DFT results

hydroxylated (-111) surface of monoclinic HfO2 with 2.3 terminal OH/nm² and 2.3 bridging OH/nm², band of the bend of OH bonded to two Hf (the 3rd highest in wavenumber of 3 such; one mode per cell) at the reacting site before the step O-H* + O-HfCl3* → (O)2HfCl2* + HCl (earlier: HfCl4 binds at O-H and loses Cl as HCl), cell area 1.3 nm² / PBEsol (remark: such values missed their lab check in r2SCAN+rVV10) / harmonic wavenumber: 733 cm-1
slab of Ge(111) whose top-layer atoms are each capped with one H, etch step (*Ge)SiF3 + HF(g) + H2O(g) → *GeH + H2O(g) + SiF4(g) (HF breaking the last Si-Ge back bond, with H2O as the proton's relay), 1.25 nm² surface cell / rev-vdW-DF2//r²SCAN+rVV10 (remark: r2SCAN+rVV10 missed its lab check on barriers; other bonds change too) / activation barrier (from the adsorbed state): 1.04 eV / transition-state energy (relative to the separated reactants): 0.29 eV / reverse barrier (from the adsorbed products): 1.59 eV
the reaction Ru(acac)3(g) + 5 O3(g) → Ru(s) + 6 CO2(g) + 9 CO(g) + 21/2 H2(g), acac: acetylacetonate / optB88-vdW//rev-vdW-DF2 (remark: this method missed its lab check, putting depositions too far uphill) / electronic reaction energy: -24.09 eV / reaction free energy with each gas at 1 bar (200 °C): -39.40 eV / reaction free energy with each gas at 1 bar (300 °C): -42.08 eV / reaction free energy with each gas at 1 bar (400 °C): -44.77 eV
gas-phase reaction RuHF4 + H2 → RuH2F3 + HF / ωB97X-D3(BJ) (remark: a species has a lower, rearranged form; a species is a high-lying doublet, not what would really form) / reaction entropy at 298 K and 1 bar: 32.1 J/(mol K) / zero-point contribution to the reaction enthalpy: 13.9 kJ/mol
GaSb (F-43m) with C on 6.25% of the Sb sites (1.1×10²¹ cm⁻³), periodic array of neutral dopants, at the undoped r2SCAN+rVV10 lattice, no spin-orbit coupling / r²SCAN (remark: the same calculation in HSE06 missed its lab check) / rise of the absorption edge (undoped host with as many holes in rigid bands): 0.711 eV / optical effective mass (undoped host with as many holes in rigid bands): 0.348 m_e / unscreened plasma energy (undoped host with as many holes in rigid bands): 2.09 eV
decomposition SiI3CH3* → CH3* + SiI3* on Si/Ti-terminated C54-structured TiSi2(131) (axes a < b < c) / r²SCAN+rVV10//rev-vdW-DF2 (remark: the same calculation in rev-vdW-DF2 missed its lab check; an adsorbate has partly split; it probably has a faster way to split; only an estimate, as no saddle converged) / activation barrier from the adsorbed reactant: 0.68 eV
bare m-ZrO2(-111) surface, ligand transfer O* + BBr3 → O-BBr2* + Br*, which hands Br to a top Zr atom (originally bonded to 6 O), 1.33 nm² surface cell / RPBE//r²SCAN+rVV10 (remark: not checked against measurements; the ligand ends on another atom) / reaction energy (from the separated reactants to the product): -1.73 eV
the aqueous cleavage of the Si-O bond of Si((CH2)3NH2)(OH)2-OSiH3 (a cluster model of a low-k film or a silane's monolayer) by water (helped by H3PO4), 3 further explicit waters, etchant at 1 mol/L, associative path / LC-ωPBE-D3(BJ)/SMD//B3LYP-D4 (remark: this method missed its lab check; the change with temperature is unreliable) / log10 of the Eyring rate per bond in s⁻¹ (80 °C, 1 mol/L of etchant): 3.1 / log10 of the Eyring rate per bond in s⁻¹ (160 °C, 1 mol/L of etchant): 4.8
sphalerite-type cadmium(II) telluride, Ag substitutional on Cd (Ag_Cd), net magnetization 1 μB (q = 0), 0 μB (q = -1) / r²SCAN (remark: depends on the cell's size; such energies were too low in their lab check) / vertical emission energy if radiative (electron capture at charge 0): 0.98 eV / vertical photoionization energy (electron release from charge -1): 1.09 eV / vertical emission energy if radiative (hole capture at charge -1): 0.08 eV / vertical photoionization energy (hole release from charge 0): 0.19 eV
isolated N adatom on Rh(110) / PBEsol / distance to the nearest Rh atom (at its lowest site): 1.94 Å / height above the clean surface's outermost atom (at its lowest site): 0.20 Å / Bader charge (at its lowest site): -0.75 e / magnitude of its Hirshfeld spin moment (at its lowest site): 0.00 μB
regular oxygen atom near the interface of amorphous Al2O3 on SnO(001), 6.0 Å into the amorphous Al2O3 from interface 1, total charge +1, reaction: O-H → H on another O, sought towards the channel's middle / r²SCAN+rVV10 + transition-state theory with a kT/h prefactor (remark: one path at one site in one model; not checked against measurements) / log10 of the zero-point-corrected forward rate per second (at 125 °C): 7.1 / log10 of the zero-point-corrected forward rate per second (at 400 °C): 9.7
Cl-terminated Si(100)-(2×1) (one Cl per dimer atom), etch step Cl2(g) → Cl (held as an anion, near the surface but with no covalent bond to it) + Cl (on the site's own Si and its neighbour Ge), with the surface's Si-Ge parted (the first reaction of Cl2 near the Si-Ge back bond of (*Ge)2(*GeCl)SiCl; Ge in place of three of the site's Si neighbours), 1.18 nm² surface cell / transition-state theory on HSE06-D3(BJ)//r²SCAN+rVV10 with a ωB97M-V cluster correction (remark: r2SCAN+rVV10 missed its lab check on barriers; another bond may react more easily) / log10 of the rate of crossing the barrier in s⁻¹ (from the gas at 1 Torr, per free site, 25 °C): -12.0 / log10 of the rate of crossing the barrier in s⁻¹ (from the gas at 1 Torr, per free site, 250 °C): -5.8 / log10 of the rate of crossing the barrier in s⁻¹ (from the gas at 1 Torr, per free site, 600 °C): -2.4 / log10 of the rate constant of crossing the barrier in s⁻¹ (from the adsorbed state, 25 °C): -4.7 / log10 of the rate constant of crossing the barrier in s⁻¹ (from the adsorbed state, 250 °C): 2.3
YAl3N4 (Cm), Ag substitutional on Al (Ag_Al), alloy with ordered site occupancy, 2a crystallographic site with 4 adjacent nitrogen atoms, 1.96 Å away on average / HSE06 / distance from the Ag atom to its nearest neighbour, N (charge +4): 2.18 Å / displacement of the Ag atom from the lattice site (charge +4): 1.04 Å / distance from the Ag atom to its nearest neighbour, N (charge +3): 2.19 Å / displacement of the Ag atom from the lattice site (charge +3): 0.96 Å / distance from the Ag atom to its nearest neighbour, N (charge 0): 2.27 Å / displacement of the Ag atom from the lattice site (charge 0): 0.18 Å
ZrSi2 (Cmcm), Hf migration by the vacancy mechanism, on Zr's site, paired with a vacancy of Zr, axes c < a < b / r²SCAN / Bader charge of Hf (at the transition state): 1.49 e / magnetic moment of Hf (at the transition state): 0 μB / relaxation volume (at the transition state): 7.3 Å³ / shortest Hf-Si distance (at the transition state): 2.70 Å
amorphous phase of As2Se3, reaction Se-Se + HF → Se-F + H-Se of one molecule with one Se-Se bond, at one 2.35 Å bond picked for a low transition state, for a low product and as typical, with the attacked Se bonded to 1 Se and 1 As, and the leaving Se to 1 Se and 1 As at an angle of 101° to the bond / r²SCAN+rVV10 (remark: a learned potential made the glass; other bonds change too; the highest of 2 saddles; the attacked bond doesn't fully break) / zero-point correction to the transition-state energy (relative to the free gas and the empty glass): -0.04 eV
hafnium(III) nitride (Fm-3m), Be substitutional on Hf (Be_Hf), rich limits from the elemental reference phases or the onset of spontaneous vacancy formation, neglecting secondary compound phases / RPBE on r²SCAN geometries (remark: not checked against measurements) / solution energy (Hf-rich, Be from bulk Be): 1.75 eV / solution energy (N-rich, Be from bulk Be): 0.99 eV